crystal & space group & system & theory & remark & ΔM_tot per vacancy [Bohr magnetons] \\
\hline
ZnTi3N2 & P63/mmc, hexagonal & neutral vacant Zn site (Va_{Zn}) & r2SCAN & - & 0.00 \\
Sc8C2N3 & C2/m, monoclinic & neutral vacant N site (Va_{N}) & r2SCAN & - & 0.00 \\
ScZr2N2 & Immm, orthorhombic & neutral vacant N site (Va_{N}) & r2SCAN & - & 0.00 \\
Y4AgS2 & Cmcm & neutral S vacancy & r2SCAN & - & 0.00 \\
Hf3ZrC4 & Pm-3m & neutral C vacancy & r2SCAN & - & 0.00 \\
UHf3N4 & R-3m, rhombohedral & neutral vacant N site (Va_{N}) & r2SCAN & - & -0.19 \\
K3AuTe & Cmcm & neutral K vacancy & r2SCAN & - & 0.00 \\
Pb2TeO5 & C2/c & neutral Pb vacancy & r2SCAN & - & 0.00 \\
HfRh6Al5 & Cmmm, orthorhombic & neutral vacant Hf site (Va_{Hf}) & r2SCAN & - & 0.00 \\
B1 CdTe & - & neutral vacant Te site (Va_{Te}) & r2SCAN+rVV10 & - & 0.00 \\
Sc3Ir4Ga8 & Fm-3m, cubic & neutral vacant Ga site (Va_{Ga}) & r2SCAN & - & 0.00 \\
CsSmO2 & P63/mmc, hexagonal & neutral vacant O site (Va_{O}) & r2SCAN & 4f moments left out & 0.74 \\